First-principles data

[HSE06-D3(BJ)//r2SCAN+rVV10] H-covered diamond(110), neutral Ge atom on C's site, 1.07 nm² cell (remark: r2SCAN+rVV10 missed its lab check): segregation energy from the fifth atomic plane to the topmost plane (negative means favourable) = -3.06 eV, segregation energy from the fifth to the second atomic layer (negative if favourable) = -1.16 eV, segregation energy from the fifth to the third atomic layer (negative if favorable) = -0.28 eV, energy of the substituent in layer 4 relative to layer 5 (negative if favourable) = -0.06 eV